Calculated properties

* Hf$_{4}$NiPd$_{7}$Zn$_{4}$ (P$\bar{4}$3m): MACE-MPA-0 (machine-learned potential) (remark: without LO-TO splitting) highest zone-center phonon frequency 166 cm-1
* ZrW$_{3}$Si$_{2}$ (Fmm2): MACE-MPA-0 (machine-learned potential) (remark: without LO-TO splitting) highest zone-center phonon frequency 291 cm-1
* Zr$_{4}$N$_{3}$ (R$\bar{3}$m): PET-MAD-S 1.6 (machine-learned potential) (remark: without LO-TO splitting) highest zone-center phonon frequency 473 cm-1
* Pd$_{7}$Al$_{3}$ (C2/m): SevenNet-l3i5 (machine-learned potential) (remark: without LO-TO splitting) highest zone-center phonon frequency 305 cm-1
* Ta$_{5}$Sb (Cmmm): DFT-PBEsol (remark: without LO-TO splitting) highest zone-center phonon frequency 202 cm-1
* C24H15F6O8SbS8 (P-1): SevenNet-l3i5+D3(BJ) (machine-learned potential) (remark: without LO-TO splitting) highest zone-center phonon frequency 3546 cm-1
* W$_{2}$CoPtNi$_{2}$ (P4mm): PET-OMat-S (machine-learned potential) (remark: without LO-TO splitting) highest zone-center phonon frequency 243 cm-1
* Ti$_{2}$Ta$_{3}$V$_{3}$ (Immm): SevenNet-0 (machine-learned potential) (remark: without LO-TO splitting) highest zone-center phonon frequency 197 cm-1